DFT results

r²SCAN+rVV10 predicts that Si in place of Hf at the 180° domain wall on (010) in polar orthorhombic (Pca21) Hf0.5Zr0.5O2 (with the tetragonal pattern kept and the polar layers in register, cations ordered in planes that alternate along c, at +1% biaxial strain across the polar axis, charge 0, defect at (0, 0, 0) of the non-polar parent's cell, one defect per 53 Å² of wall, wall moving with oxygen staying in its cation tetrahedron) (remark: not checked against measurements) has a barrier for the same area of wall without the defect of 0.187 eV.